hexagonal gallium nitride, gallium–nitrogen divacancy (V_Ga–V_N), spin state with total moment 1 μB for defect charge -1 and 0 μB for defect charge -2 by HISS (remark: such values missed their lab check) -> spectral width of the emission at T = 0 K (e⁻ capture, initial q = -1) 0.45 eV, FWHM at 0 K of the luminescence from hole capture by a centre of charge -2 0.43 eV
monoclinic hafnium oxide (space group P21/c, no. 14), Hf-site vacancy (V_Hf), N↑ − N↓ equivalent to 1 μB at q = -1 and 0 μB at q = -2, higher-lying local minimum at q = -2 by DD-r²SCAN (remark: one charge is never the lowest (negative U); one vibration describes it poorly; the host also self-traps holes; such values missed their lab check) -> FWHM at 0 K of the luminescence from hole capture by a centre of charge -2 0.51 eV
4H-SiC (space group P63mc), Pd on Si's site, on the hexagonal site of Si, net spin 3 μB at charge -1 and 2 μB at charge -2 by HSE06 (remark: such values missed their lab check) -> FWHM at 0 K of the luminescence from hole capture by a centre of charge -2 0.34 eV
β-silicon nitride, substitutional S impurity at the N site (S_N), 3-coordinate N site, mean N–Si bond length 1.74 Å, spin-only moments 1 μB (charge -2) and 0 μB (charge -3), charge -2 in a higher-lying local minimum by DD-r²SCAN (remark: it has rearranged away from the named sites; one charge is never the lowest (negative U); a lower electronic state was found; such values missed their lab check) -> spectral width of the emission at T = 0 K (e⁻ capture, initial q = -2) 0.51 eV, FWHM at 0 K of the luminescence from hole capture by a centre of charge -3 0.47 eV
β-gallium oxide, substitutional As impurity at the O site (As_O), O site, CN = 3 (Ga), d_avg = 1.91 Å, M = 1 μB (q = 0), 0 μB (q = -1) by HISS (remark: one charge is never the lowest (negative U); the host also self-traps holes; such values missed their lab check) -> FWHM at 0 K of the luminescence from hole capture by a centre of charge -1 0.49 eV
alpha-alumina (space group R-3c, no. 167), substitutional Cr impurity at the Al site (Cr_Al), spin state with total moment 2 μB for defect charge +1 and 3 μB for defect charge 0 by r²SCAN (remark: such values missed their lab check) -> spectral width of the emission at T = 0 K (e⁻ capture, initial q = +1) 0.75 eV
diamond cubic Si (space group Fd-3m), Pt on Si's site, net spin 0 μB at charge 0 and 1 μB at charge -1 by HISS (remark: the spin is unsure; such values missed their lab check) -> spectral width of the emission at T = 0 K (e⁻ capture, initial q = 0) 0.12 eV
quartz (silica) (space group P3221, no. 154), substitutional Se impurity at the O site (Se_O), spin state with total moment 1 μB for defect charge +1 and 0 μB for defect charge 0 by HISS (remark: such values missed their lab check) -> spectral width of the emission at T = 0 K (e⁻ capture, initial q = +1) 0.64 eV, FWHM at 0 K of the luminescence from hole capture by a centre of charge 0 0.63 eV